DFT results

According to DFT-HSE06, amorphous indium gallium zinc oxide (In:Ga:Zn = 1:3:6 in atomic ratio) with interstitial hydrogen (Fermi energy at E_C, chemical potential set by ½H2) (remark: a learned potential made the glass; not checked against measurements) has a std. dev. over samples of E_f at the most stable site, charge +1 of 0.12 eV and a standard deviation across samples of the formation energy at the most stable site in charge state -1 (hydride only for charge -1) of 0.34 eV.

According to r2SCAN-D4//ωB97X-D3(BJ), the gas-phase dissociative ionization e⁻ + C2F5Br → CF2BrCF2 + F⁺ + 2 e⁻ (parent molecule: bromopentafluoroethane) has a thermochemical threshold E_th(0 K) of 22.61 eV.

According to DFT-HSE06, the Pt-N pair (PtSi–NSi) in silicon (charge 0, spin 1/2, about C1 symmetry, nucleus: Pt with 3 Si at 2.33 to 2.37 Å and 1 N at 2.48 Å, part of the defect and with the most spin) (remark: transition-metal guests' couplings missed their lab check; this charge is never the stable one; the orbital term is left out, and may be large) has an anisotropic ¹⁹⁵Pt hyperfine coupling constant b (A∥ = a + 2b) of 280 MHz.

According to RPBE, an ordered alloy with Ga substituting for 1 of 8 Al atoms in aluminum nitride (space group P63mc) (wurtzite, charge-neutral Al7GaN8 supercell, space group P3m1, (10-10)[-12-10] shear, other stress components relaxed) has a shear stress based on instantaneous area at a shear strain γ of 21% of 17.9 GPa, a shear stress based on instantaneous area at a shear strain γ of 24.5% of 18.3 GPa, a shear stress based on instantaneous area at a shear strain γ of 26.2% of 18.0 GPa and a shear stress based on instantaneous area at a shear strain γ of 28% of 17.4 GPa.

At the HSE06 on r2SCAN geometries level, an In atom (bonded to 6 O; 3.93 Å from the defect) at an O vacancy (charge +2; the missing O was bonded to 1 In and 2 Ga; nearest metals Ga at 2.1 Å, In at 2.3 Å, Ga at 2.8 Å, In at 3.4 Å and Ga at 3.4 Å) in amorphous In-Ga-O with In:Ga = 3:1 (remark: such values missed their lab check, which had only other elements; a learned potential made the glass; includes a lasting rearrangement of the glass) shows a ¹¹⁵In nuclear quadrupole coupling constant (C_Q) of -280 MHz.

At the scalar-relativistic LDA level, the isolated neutral Ne–Cr diatomic system (lowest electronic state found, relative to the separated-atom limit) (remark: not checked against measurements) shows a V(r = 2.6 Å) of 0.028 eV and a V(r = 2.8 Å) of -0.007 eV.

According to transition-state theory on r2SCAN+rVV10, the reaction MoOCl4 → MoOCl3* + Cl* on pristine TiN(100) (10 Pa gas pressure, 1.16 nm² cell) (remark: this method missed its lab check on sticking probabilities; other bonds change too; the adsorbed molecule has a nearly broken bond) has an Arrhenius activation energy of the reaction from the adsorbed state at 250 °C of 0.66 eV, a log10 of the forward prefactor in s⁻¹ at 250 °C, with the adsorbed state as the initial state of 12.6, a log10(k/s⁻¹) from the adsorbed state at 250 °C of 6.2 and a log10 of the gross forward rate per site in s⁻¹ at 250 °C, not corrected for the reverse reaction of 4.2.

At the transition-state theory on r2SCAN+rVV10 level, the reaction O-H* + SiH2(NEt2)2 → O-SiH(NEt2)2* + H2 (first ligand exchange) on non-crystalline SiO2 bearing 4.1 surface OH groups per nm² (simulation cell of area 1.45 nm²) (remark: this method missed its lab check on barriers; one patch of a glass that a learned potential made) shows a log10(k_f/s⁻¹) at 100 °C starting from the adsorbed pre-reaction complex of -5.3, a log10(k_f/s⁻¹) at 200 °C starting from the adsorbed pre-reaction complex of -1.6, a log10(k_f/s⁻¹) at 300 °C starting from the adsorbed pre-reaction complex of 0.8 and a log10(k_f/s⁻¹) at 400 °C starting from the adsorbed pre-reaction complex of 2.5.

At the r2SCAN+rVV10 level, TiO2:Te (α-PbO2 structure, 4 Te_Ti in the 8-f.u. cell) (space group P1, single quasi-random configuration, relaxed stress-free cell) (remark: not checked against measurements; functionals give different forms of the α-PbO2-type cell; the α-PbO2-type cell's phonons weren't tested) shows a mean bond distance around Ti of 1.908 Å, an effective coordination number (ECoN) of Ti of 4.8, a mean bond distance around Te of 1.977 Å and an effective coordination number (ECoN) of Te of 3.7.

At the LAK ΔSCF on r2SCAN geometries level, an O atom (neighbours Ga at 1.87 Å (which has 4 O), Ga at 1.93 Å (5 O), In at 2.09 Å (5 O); 2.91 Å from the defect) at an O vacancy holding one H (charge +1; as H on metal; the missing O was bonded to 2 In and 1 Ga; nearest metals Ga at 1.8 Å, In at 2.2 Å, In at 3.0 Å, Ga at 3.7 Å and Ga at 3.7 Å) in amorphous InGaZnO4 (remark: not checked against measurements; a learned potential made the glass; without the cell's charged background, about 0.2 eV higher per unit of positive charge) shows an O 1s core-level binding energy shift relative to the O average in the defect-free film of 0.15 eV.

At the LAK on r2SCAN geometries level, an In atom (bonded to 6 O; 3.82 Å from the defect) at interstitial H (charge -1; as a hydroxyl; nearest metals Zn at 2.4 Å, Zn at 2.5 Å, In at 2.6 Å, In at 2.6 Å and In at 2.8 Å) in amorphous In-Zn-O with In:Zn = 1:2 (remark: such values missed their lab check, which had only other elements; a learned potential made the glass; it may ionize in a larger cell; metals trap two of the electrons, and in HSE06 such forms are almost never as stable as charge +1; includes a lasting rearrangement of the glass) shows a ¹¹⁵In nuclear quadrupole coupling constant (C_Q) of 296 MHz.

According to PBEsol ΔSCF on r2SCAN+rVV10 geometries, an N atom (in C6H18N3Zr; bonded to 2 C and Zr; one of 3 alike) of the adsorbed product of the step O-H* + Zr(NMe2)4 → O-Zr(NMe2)3* + HNMe2 on hydroxylated α-Al2O3(0001) (15.3 bridging OH/nm²) (coverage 0.73 × 10¹⁴ cm⁻²) (remark: its lab check passed, but had no case like this; the product may have lower forms) has a N 1s BE (vs. E_vac of the adsorbate-free surface, one-point calibration to experiment) of 401.56 eV.

At the DFT-HSE06 level, Cu on Ge's site in diamond-cubic Ge (space group Fd-3m) (net spin 1 μB at charge -2 and 0 μB at charge -3) shows a (-2/-3) triple acceptor level above the valence band of 0.60 eV and a (-2/-3) triple acceptor level below the conduction band of 0.19 eV.

According to scalar-relativistic r2SCAN, an isolated pair of neutral C and Ba atoms (lowest electronic state found, head-on collision, by centre-of-mass energy) (remark: not checked against measurements) has a distance of closest approach r_0 at E = 1000 eV of 0.4398 Å and a distance of closest approach r_0 at E = 3000 eV of 0.2794 Å.

At the scalar-relativistic MP2 level, a pair of neutral Ne atoms in vacuum (lowest-lying state found, classical elastic scattering, repulsive part of the interaction, vs. relative kinetic energy) (remark: the same calculation in r2SCAN missed its lab check on noble gases' repulsion below 80 eV) shows a σ_MT(E = 100 eV) of 2.06 Å², a σ_MT(E = 300 eV) of 0.957 Å², a σ_MT(E = 1000 eV) of 0.412 Å² and a σ_MT(E = 3000 eV) of 0.158 Å².

At the DFT (LDA) level, P21/c ZrO2 with 3.12% of the cations replaced by In and 3.12% by Ta (zero pressure, one Zr30InTaO64 SQS) (remark: not checked against measurements) shows a shortest axis of the pseudocubic unit cell of 5.081 Å, an intermediate pseudo-cubic cell parameter of 5.179 Å and a pseudocubic long-axis length of 5.237 Å.

According to ωB97M-V//r2SCAN+rVV10, GeCl4 adsorbed on bare anatase TiO2(101) (coverage 0.86 per nm², reacted: split into GeCl3 (on O and Ti) and Cl (on Ti), 1 Ge-Cl bond opened) (remark: not checked against measurements; other products may be lower) has an energy change on reactive adsorption of the gas-phase molecule (negative if exothermic) of -1.27 eV.

At the transition-state theory on PBEsol with r2SCAN+rVV10's prefactor level, an isolated Al adatom at a close-packed step edge of Cu(100) (remark: the same calculation in r2SCAN+rVV10 missed its lab check on barriers) shows a rate constant k(25 °C) per path for terrace hops of 3700 s⁻¹, a rate constant k(100 °C) per path for terrace hops of 270000 s⁻¹, a rate constant k(250 °C) per path for terrace hops of 3.5e+07 s⁻¹ and a rate constant k(400 °C) per path for terrace hops of 5.3e+08 s⁻¹.

According to r2SCAN+rVV10, Zn and Hf co-doped wurtzite AlN (8.33% and 8.33% of cation sites, respectively) ((0001)-oriented film at +2% biaxial strain, single Al40Zn4Hf4N48 special quasirandom structure, monodomain) (remark: not checked against measurements) has a stiffness coefficient C11 of 333 GPa, a stiffness coefficient C12 of 120 GPa, a stiffness coefficient C13 of 113 GPa, a stiffness coefficient C33 of 269 GPa and a stiffness coefficient C44 of 116 GPa.

At the ωB97M-V/SMD//B3LYP-D4 level, the aqueous cleavage of the B-O bond of B(OH)2-OSi(OH)3 (a cluster model of borosilicate glass) by HO2⁻ (keeping its O-O bond) (3 additional explicit water molecules, 1 M etchant, associative mechanism) (remark: this method missed its lab check) shows an E_el(reactant complex) − E_el(separated reactants) of -81.3 kJ/mol, an electronic energy of TS1 (B–O bond formation) relative to the isolated reactants of -62.4 kJ/mol, a relative electronic energy of the adduct intermediate (separated reactants set to zero) of -114.6 kJ/mol, an electronic energy ΔE of the second TS (rupture of the B–O bond) measured from the separated reactants of -56.8 kJ/mol and an electronic energy of the post-reaction complex with respect to the separated reactants of -71.4 kJ/mol.

According to DFT-HSE06, the O vacancy in W(110)/a-HfO2/W(110) with Δn_O = +6.2 nm⁻² (site coordinated to 1 Hf and 3 W, 1.4 Å from the electrode's surface plane at interface 2, 8.8×10¹³ cm⁻²) (remark: one site in one model; not checked against measurements) has an E^f at E_F of the metal electrode, vs. O2 molecules of 4.67 eV, an O scavenging energy with the electrode interior taking up this site's O interstitially (negative = energy gain) of 5.25 eV and an energy cost of taking O from this site to the nearer interface (negative = energy gain) of 0.68 eV.

At the DFT-HSE06 level, a N interstitial defect (N_{i}) in ordered Hf0.5Zr0.5O2 (space group Pc) (polar orthorhombic, layer-by-layer Hf/Zr ordering on (001), defect charge 0, total spin 1/2, defect point group ≈ C1) shows a total spin population on the Hf atoms of 0.01 electrons, a total spin population on the N atoms of 0.70 electrons, a total spin population on the O atoms of 0.30 electrons and a total spin population on the Zr atoms of 0.00 electrons.

According to rev-vdW-DF2//r2SCAN+rVV10, the reaction Fe* + Hacac(g) → Fe(acac)* + H* (on O) at a top Fe atom (originally bonded to 5 O) on unmodified α-Fe2O3(01-12) surface (cell area 1.35 nm²) (remark: not checked against measurements) has an energy change on ligand uptake of -1.52 eV.

At the DFT-HSE06 level, Ni replacing Si (NiSi) in 3C-silicon carbide (space group F-43m) (most stable geometry for each charge state) (remark: it may have changed its form; not checked against measurements) shows an ε(+1/0) − E_VBM for the lowest-energy orientation under [110] uniaxial stress at -1% strain of 0.438 eV and an ε(+1/0) − E_VBM for the lowest-energy orientation under [110] uniaxial stress at +1% strain of 0.489 eV.